Task: estimate the r2SCAN meta-GGA result for Co in solid solution in TaN (space group P-6m2, no. 187) (Δμ_i ≤ 0 and vacancy E_f ≥ 0 as the only bounds on the rich limits, no limits from other compounds) (remark: this method missed its lab check; this route is in doubt).
Answer: equilibrium E_a for N-vacancy-assisted diffusion from the ground-state site, Ta-rich 7.16 eV and N-rich equilibrium activation enthalpy of diffusion via V_N, with its most stable site as the zero of energy 15.12 eV

Q: What does PBEsol on r²SCAN geometries give for Ru in solid solution in HfN (space group Fm-3m, no. 225) (Δμ_i ≤ 0 and vacancy E_f ≥ 0 as the only bounds on the rich limits, no limits from other compounds) (remark: the same calculation in r2SCAN missed its lab check)?
A: The equilibrium E_a for N-vacancy-assisted diffusion from the ground-state site, Hf-rich is 3.11 eV and the N-rich equilibrium activation enthalpy of diffusion via V_N, with its most stable site as the zero of energy is 8.69 eV.